Computed values

reaction (MeCp)* + O* → cyclo[C(CH₂)CHCHCHCH]* + OH* on Ir(100) by rev-vdW-DF2 (remark: the barrier may be too low, as DFT didn't follow the whole path) => C-H distance in the transition state (breaking bond) 1.35 Å, H-O distance in the transition state (forming bond) 1.20 Å, magnitude of the transition state's imaginary frequency (rigid slab) 1002 cm-1, net Bader charge on the adsorbate in the transition state -0.71 e, zero-point correction to the forward barrier -0.12 eV